Calculated properties

Si3Ge:N (P-4m2, [N] = 1.9×10²⁰ cm⁻³, 0.521% of Si sites), ordered alloy, periodic array of neutral dopants, site beside 4 Si, at the undoped r2SCAN lattice, site symmetry m, no spin-orbit coupling | LAK on r2SCAN geometries (remark: not checked against measurements) | separation above the conduction band edge of the valley at 0.33 of the way from Γ to Z, undoped host: 0.156 eV